We ran DFT-HSE06 on substitutional Sb on the Hf site (Sb_{Hf}) (next to 6 S) in a sheet of Hf2TiS5Se (25% Sb) (remark: doubtful: the k-mesh, or the interpolation on it, may be too coarse) and found that its work function φ is 6.02 eV.

We ran DFT-HSE06 on Li2EuGeS4 [#121] (remark: doubtful: it includes the strain energy of another functional's geometry) and found that its formation energy is -1.36 eV atom⁻¹.

When RbTlI2 [R-3m] is calculated with DFT-r2SCAN, the unit-cell edge length a is 5.112 angstrom, the c-axis lattice parameter is 25.08 angstrom, the mass per unit volume is 4.772 g/cm^3, the mean nearest-neighbour distance is 3.589 angstrom and the Rb–neighbour distance averaged over the 6 closest atoms is 3.674 angstrom.

When the (11-20) facet of Ni3Ga2Al [#164] (8.1 Å film) is calculated with DFT (LDA) (remark: doubtful: it includes the strain energy of another functional's geometry), the surface formation energy is 1.64 J m⁻².

When substitutional Ga on the Mg site (Ga_{Mg}) in MgIn2SnAs4 [#121] (1 in 4) is calculated with DFT-HSE06, the calculated maximum bandgap in the neighbourhood of the Fermi energy is 0.493 eV and the calculated energy gap between occupied and unoccupied states is 0.000 eV.

We ran DFT-PBEsol on a neutral Ni-on-Zn antisite defect (Ni_{Zn}) in ZrNi2Zn3 [#191] (36-atom cell, from the pure elements) and found that its E_f is 0.18 eV.

We ran DFT-HSE06 on the (100) facet of NaSr3Sb2H [#71] (4.7 Å film) and found that its EA is 1.47 eV.

When a neutral Y-on-Pt antisite defect (Y_{Pt}) (next to 3 Ga, 1 Pd, 3 Pt and 4 Y) in Y2Pt3PdGa2 [#156] (32-atom cell) is calculated with DFT-r2SCAN, the average outward displacement of the defect's nearest neighbors is 0.101 angstrom and the maximum displacement of a host atom from its unrelaxed position is 0.305 angstrom.